r²SCAN-L predicts that YAg2Zn2 (space group I4/mmm, tetragonal) has a density of states within about 0.2 eV of the Fermi energy of 0.530 states/eV per atom.
PBEsol+D3 gives CsBrF2 (space group Pnnm) (at 2 GPa) an atomic volume of 22 Å³ per atom.